Calculated properties

4H-SiC (space group P6$_3$mc), F-on-C substitution, 4H polytype, hexagonal (h) C site, charge +1, F relaxed off the site, no free-carrier scattering, averaged over directions
functional: PBEsol (partly with r2SCAN force constants) + T-matrix and Boltzmann transport
remark: the same calculation in r2SCAN missed its lab check on dopants that give free carriers; the defect's scattering is probably a little low; rough, as it's largely extrapolated to long waves; from a small supercell, whose images affect the defect strongly; rough, as an atom is too loosely held to be harmonic
lattice thermal conductivity at 300 K (1e21 defects/cm³): 48.8 W/(m K)

β-Si$_3$N$_4$(0001) surface with 6.0 NH$_2$/nm² and 6.0 NH/nm², reaction N-Hf(C5H5)(NMe2)2* + N2H4 → N-Hf(C5H5)(NMe2)(NHNH2)* + HNMe2 (co-reactant's ligand exchange; following N-H* + HfCp(NMe2)3 → N-Hf(C5H5)(NMe2)2* + HNMe2; the grafted Hf is bonded to one NH of the surface), 1.50 nm² cell
functional: rev-vdW-DF2//r2SCAN+rVV10
remark: r2SCAN+rVV10 missed its lab check on barriers
activation barrier (from the adsorbed state): 0.91 eV
transition-state energy (relative to the separated reactants): 0.46 eV
reverse barrier (from the adsorbed products): 0.43 eV
overall barrier (largest rise from any state to a later one, desorption included): 0.91 eV